Simulation summary

C17H10FN3O2 (space group P-1, No. 2), at 3 gigapascals
functional: r2SCAN+D3(BJ)
lowest zone-center optical phonon frequency (negative if imaginary): 42.33 1/cm

CrSnInCl6 (space group P3, No. 143)
functional: rVV10
lowest zone-center optical phonon frequency (negative if imaginary): 29.00 1/cm

hexagonal La2O2S (space group P-3m1), +1.5% biaxial strain in the (0001) plane
functional: PBEsol
lowest zone-center optical phonon frequency (negative if imaginary): 104.3 1/cm

Cd5Hg2Se2Te5 (space group R3m)
functional: SevenNet-l3i5+D3(BJ) (machine-learned potential)
lowest zone-center optical phonon frequency (negative if imaginary): 13.14 1/cm

Sn3MgO4 (space group I4mm, No. 107)
functional: SevenNet-0+D3(BJ) (machine-learned potential)
lowest zone-center optical phonon frequency (negative if imaginary): 15.07 1/cm

Ga2Mo2C (space group P6_3/mmc, No. 194)
functional: PET-OMAD-S (machine-learned potential)
lowest zone-center optical phonon frequency (negative if imaginary): 19.82 1/cm

Sn3CdMg2O6 (space group Cm, No. 8)
functional: MACE-MPA-0+D3(BJ) (machine-learned potential)
lowest zone-center optical phonon frequency (negative if imaginary): 70.94 1/cm

InZnSbSe (space group R3m, No. 160)
functional: PBEsol
lowest zone-center optical phonon frequency (negative if imaginary): 34.17 1/cm

AlAg2Ca3 (space group P4/mmm, No. 123)
functional: HSE06
lowest zone-center optical phonon frequency (negative if imaginary): 59.02 1/cm

AlW4GeC2 (space group P-6m2, No. 187)
functional: HSE06
lowest zone-center optical phonon frequency (negative if imaginary): 53.03 1/cm

VZrHf2N4 (space group Pmmm, No. 47)
functional: MACE-MPA-0 (machine-learned potential)
lowest zone-center optical phonon frequency (negative if imaginary): 71.67 1/cm

NbTa4C4 (space group I4/m, No. 87)
functional: MACE-MPA-0 (machine-learned potential)
lowest zone-center optical phonon frequency (negative if imaginary): 115.0 1/cm

C26H26S2 (space group P-1), at 4 GPa
functional: rVV10
lowest zone-center optical phonon frequency (negative if imaginary): 81.65 1/cm

PtUSb (space group P6_3/mmc, No. 194)
functional: MACE-MPA-0 (machine-learned potential)
lowest zone-center optical phonon frequency (negative if imaginary): -51.93 1/cm

Cu2Fe3Ho (space group P6/mmm, No. 191)
functional: MACE-MPA-0 (machine-learned potential)
lowest zone-center optical phonon frequency (negative if imaginary): 75.71 1/cm

TiPt4SSe9 (space group P3m1, No. 156)
functional: rVV10
lowest zone-center optical phonon frequency (negative if imaginary): 16.88 1/cm

MgMoNbC (space group P-3m1, No. 164)
functional: PET-OMAD-S (machine-learned potential)
lowest zone-center optical phonon frequency (negative if imaginary): 53.93 1/cm

Pb3PdPt2LaCa2 (space group Amm2, No. 38)
functional: PET-OMat-S (machine-learned potential)
lowest zone-center optical phonon frequency (negative if imaginary): 58.85 1/cm

PdZrGe (space group P-6m2, No. 187)
functional: HSE06
lowest zone-center optical phonon frequency (negative if imaginary): 106.0 1/cm

YSc7N8 (space group R-3m)
functional: SevenNet-0 (machine-learned potential)
lowest zone-center optical phonon frequency (negative if imaginary): 66.28 1/cm

TiNbPt10 (space group C2/m)
functional: SevenNet-l3i5 (machine-learned potential)
lowest zone-center optical phonon frequency (negative if imaginary): 52.19 1/cm

VCoTi2Si2 (space group R3m, No. 160)
functional: PBEsol
lowest zone-center optical phonon frequency (negative if imaginary): 179.5 1/cm

Mg5Eu (space group P6/mmm, No. 191)
functional: HSE12s
lowest zone-center optical phonon frequency (negative if imaginary): 60.00 1/cm

AlCrLu2O6 (space group P4/mmm, No. 123)
functional: CHGNet 0.3.0 (machine-learned potential)
remark: not the ground state
lowest zone-center optical phonon frequency (negative if imaginary): -357.5 1/cm

GaNiZr (space group P6_3/mmc, No. 194)
functional: PET-OMat-S (machine-learned potential)
lowest zone-center optical phonon frequency (negative if imaginary): -63.21 1/cm

MnCo2Pt9 (space group P4/mmm)
functional: PBEsol
lowest zone-center optical phonon frequency (negative if imaginary): 65.53 1/cm

ThSnSe3 (space group P21/m)
functional: MACE-MPA-0 (machine-learned potential)
lowest zone-center optical phonon frequency (negative if imaginary): 37.57 1/cm

Pd3BaGe (space group Imma, No. 74)
functional: PBEsol
lowest zone-center optical phonon frequency (negative if imaginary): 56.10 1/cm

AuLuOS (space group Cmme, No. 67)
functional: SevenNet-0 (machine-learned potential)
lowest zone-center optical phonon frequency (negative if imaginary): 12.11 1/cm

Fe3Ir8 (space group C2/m)
functional: PBEsol
lowest zone-center optical phonon frequency (negative if imaginary): 76.93 1/cm

Ti2CoSb (space group P21/m)
functional: HSE06
lowest zone-center optical phonon frequency (negative if imaginary): 103.9 1/cm

Ga3AlS4Cl4 (space group Cm, No. 8)
functional: PET-OMAD-S+D3(BJ) (machine-learned potential)
lowest zone-center optical phonon frequency (negative if imaginary): 59.21 1/cm